First-principles data

Si(111), with one H on each top Si atom, etch step (*Si)GeCl3 + H2O(g) → *SiH + GeCl3(OH)(g) (H2O breaking the last Ge-Si back bond), 1.15 nm² cell by transition-state theory on HSE06-D3(BJ)//r2SCAN+rVV10 with a CCSD(T) cluster correction (remark: r2SCAN+rVV10 missed its lab check on barriers) -> log10 of the rate of crossing the barrier in s⁻¹ (from the gas at 1 Torr, per free site, 25 °C) -39.1, log10 of the rate of crossing the barrier in s⁻¹ (from the gas at 1 Torr, per free site, 250 °C) -21.1, log10 of the rate of crossing the barrier in s⁻¹ (from the gas at 1 Torr, per free site, 600 °C) -11.4, log10 of the rate constant of crossing the barrier in s⁻¹ (from the adsorbed state, 25 °C) -33.1, log10 of the rate constant of crossing the barrier in s⁻¹ (from the adsorbed state, 250 °C) -14.1
hydroxylated α-cristobalite SiO₂(101) (4.9 OH/nm², single silanols), etch step (*O)3TiF + HCl(g) → (*O)2TiClF···*OH (HCl adding across the Ti-O back bond; Ti in place of the reacting Si atom), simulation box with 1.63 nm² in-plane area by transition-state theory on HSE06-D3(BJ)//r2SCAN+rVV10 with a CCSD(T) cluster correction (remark: r2SCAN+rVV10 missed its lab check on barriers) -> log10 of the rate of crossing the barrier in s⁻¹ (from the gas at 1 Torr, per free site, 25 °C) -1.6, log10 of the rate of crossing the barrier in s⁻¹ (from the gas at 1 Torr, per free site, 250 °C) 0.2, log10 of the rate of crossing the barrier in s⁻¹ (from the gas at 1 Torr, per free site, 600 °C) 1.3, log10 of the rate constant of crossing the barrier in s⁻¹ (from the adsorbed state, 25 °C) 0.8, log10 of the rate constant of crossing the barrier in s⁻¹ (from the adsorbed state, 250 °C) 5.7, log10 of the rate constant of crossing the barrier in s⁻¹ (from the adsorbed state, 600 °C) 8.3